Calculated properties

compound & symmetry & method & perceptual lightness L* & color coordinate a* & CIELAB b* (+ yellow, − blue) & C* value in CIELAB color space \\
\hline
Cu1 Ni1 Pt1 Ta1 & I-4m2 & r2SCAN meta-GGA & 79 & -1 & 3 & 4 \\